DFT results

HfZrO4 (Pc), Co on Hf's site, net spin 4 μB at charge +1 and 5 μB at charge 0, in a metastable form at charge +1
functional: r2SCAN
remark: the same atoms are lower as another defect; may be a broken-symmetry spin state; a lower electronic state was found; the spin is unsure; such values missed their lab check
effective phonon energy ħΩ in charge state +1, along the +1/0 configuration coordinate: 24 meV
structural relaxation energy of the q = 0 state from the atomic positions of the q = +1 state: 0.95 eV
HR factor, q = 0, starting at the q = +1 geometry: 29
effective phonon energy ħΩ in charge state 0, along the +1/0 configuration coordinate: 26 meV
0 K emission peak width (FWHM) for capture of a CBM electron by the +1 charge state: 0.50 eV

amorphous InGaZnO4, O atom (neighbours Ga at 1.84 Å (which has 4 O), Zn at 1.99 Å (4 O), In at 2.16 Å (5 O); 2.35 Å from the defect) at an O vacancy holding one H (charge +1; as H on metal; the missing O was bonded to 1 In, 1 Ga and 2 Zn; nearest metals Zn at 2.1 Å, Ga at 2.1 Å, In at 2.1 Å, Zn at 2.3 Å and Zn at 3.3 Å)
functional: LAK ΔSCF on r²SCAN geometries
remark: not checked against measurements; a learned potential made the glass; without the cell's charged background, about 0.2 eV higher per unit of positive charge
O 1s chemical shift in binding energy, referenced to the average of all O sites in the defect-free film: 0.11 eV